When Co₅NiPt₂ (R3m) is calculated with EAM (force field), the Voigt–Reuss–Hill shear modulus is 58.51 GPa, the VRH Young's modulus is 158.9 GPa, the elastic modulus C11 is 275.4 GPa, the elastic modulus C12 is 146.2 GPa, the elastic modulus C13 is 132.8 GPa and the elastic modulus C33 is 300.0 GPa.